Computed values

When tetragonal Al2InAu3 (space group P4/mmm, #123) is calculated with DFT (PBEsol), the V/N is 17.5 A^3/atom.
We ran MACE-MPA-0+D3(BJ) (machine-learned potential) on triclinic Al2SeSCl2 (space group P-1, #2) and found that its V/N is 25.6 A^3/atom.